UMoC2(102) surface [Pnma], outermost layer U, subsurface C, U and MoC2
functional: DFT-r2SCAN
site-projected magnetic moment of the outermost U atoms: 1.49 μB

Fe5Co(11-20) surface [P-3m1], outermost layer Fe5Co, subsurface Fe5Co
functional: DFT-r2SCAN
site-projected magnetic moment of the outermost Fe atoms: 2.97 μB
site-projected magnetic moment of the outermost Co atoms: 1.95 μB

Mg3Fe4V6O24(010) surface [P-1], outermost layer O (out of FeO3), subsurface FeO2 (out of FeO3) and V
functional: r2SCAN+U
site-projected magnetic moment of the outermost Fe atoms: 3.78 μB

TbNi4Au(100) surface [F-43m], outermost layer a half-occupied layer of Au, subsurface 2 Ni
functional: DFT-r2SCAN
remark: 4f moments left out
site-projected magnetic moment of the outermost Ni atoms: 0.52 μB

MnSn2(100) surface [I4/mcm], outermost layer Sn, subsurface Mn
functional: DFT-r2SCAN
site-projected magnetic moment of the outermost Mn atoms: 3.85 μB

PuS(10-11) surface [R-3m], outermost layer a half-occupied layer of Pu, subsurface S
functional: DFT-r2SCAN
site-projected magnetic moment of the outermost Pu atoms: 5.08 μB

LaPtO3(010) surface [Pbcm], outermost layer LaO2, subsurface Pt
functional: DFT-r2SCAN
site-projected magnetic moment of the outermost Pt atoms: 0.41 μB

Ba3Cr2O8(001) surface [C2], outermost layer Ba, subsurface 3 O
functional: r2SCAN+U
site-projected magnetic moment of the outermost Cr atoms: 0.76 μB

hexagonal Fe3Sn(0001) surface, outermost layer Fe3Sn, subsurface Fe3Sn
functional: DFT-r2SCAN
site-projected magnetic moment of the outermost Fe atoms: 2.98 μB

RbYbS2(10-14) surface [R-3m], outermost layer S, subsurface RbYb
functional: r2SCAN+rVV10
site-projected magnetic moment of the outermost Yb atoms: 0.74 μB

MgFeSi2O6(110) surface [C2/c], outermost layer O, subsurface Fe
functional: r2SCAN+U
site-projected magnetic moment of the outermost Fe atoms: 3.31 μB

CrMoF6 [R-3], (10-14) surface, ending in F over F and CrMoF2
functional: r2SCAN+U
site-projected magnetic moment of the outermost Cr atoms: 3.03 μB
site-projected magnetic moment of the outermost Mo atoms: 0.99 μB